First-principles data

Compound, Symmetry, Case, Functional, Lowest zone-center optical phonon frequency (negative if imaginary) [cm-1]
Co4NiPd3Si4, I-42m, on the lattice of Pt4NiPd3Si4, DFT (PBEsol), 26.79
GeSiC, P-3m1, -, PET-OMat-S (machine-learned potential), 109.4